Within r²SCAN+SOC, a neutral Sr-on-La antisite defect (SrLa) in Sr2Ca4La (P3m1) (28-atom supercell, referenced to the pure elements) is found to have a formation energy of 0.0 eV. Within GGA-PBEsol, a neutral S vacancy (VS) in TiSn3S6Se2 (R-3m) (24-atom supercell, referenced to the pure elements) is found to have a formation energy of 0.9 eV. Within GGA-PBEsol, a neutral Cl vacancy (VCl) in LuH2O2Cl (P2_1/m) (24-atom supercell, referenced to the pure elements) is found to have a formation energy of 4.3 eV. A neutral Pd vacancy (VPd) (12-fold site) in Pd5HgSe (P4/mmm) (28-atom supercell, referenced to the pure elements) was studied in GGA-PBEsol, where its formation energy equals 1.2 eV. Within LAK, a neutral Cd vacancy (VCd) (site 2 of 2) in Cd2HgS3 (P3m1) (24-atom supercell, referenced to the pure elements) (remark: doubtful: it includes the strain energy of another functional's geometry) is found to have a formation energy of 4.5 eV. Within GGA-PBEsol, a neutral N vacancy (VN) (next to 3 W and 3 Zr) in ZrNbW2N4 (P-6m2) (32-atom supercell, referenced to the pure elements) is found to have a formation energy of 1.8 eV. A neutral Ti-on-Ru antisite defect (TiRu) in Ti6RuCu5 (P4mm) (48-atom supercell, referenced to the pure elements) was studied in PET-OMat-S (machine-learned potential), where its formation energy equals 0.9 eV. Within vdW-DF-C09, a neutral Zr vacancy (VZr) in NaBiZr2O6 (C2/m) (30-atom supercell, referenced to the pure elements) (remark: doubtful: it includes the strain energy of another functional's geometry) is found to have a formation energy of 12.4 eV. A neutral Hg vacancy (VHg) in ordered Cd0.25Hg0.25Zn0.5Se (P-42m) (32-atom supercell, referenced to the pure elements) was studied in HSE (remark: doubtful: it includes the strain energy of another functional's geometry), where its formation energy equals 3.1 eV. Within HSE06+D3(BJ), a neutral Sn-on-Zr antisite in Hf2Zr2SnS10 (P-1) (30-atom cell, from the pure elements) (remark: doubtful: it includes the strain energy of another functional's geometry) is found to have a formation energy of 3.9 eV. Within HSE, a neutral Se interstitial in SnGe7Se7Te (Pmm2) (32-atom cell, from the pure elements) (remark: doubtful: it includes the strain energy of another functional's geometry) is found to have a formation energy of 1.8 eV. Within AM05, a neutral Cu interstitial in WP2 (C2/m) (36-atom cell, P-rich) (remark: doubtful: it includes the strain energy of another functional's geometry) is found to have a formation energy of 1.8 eV.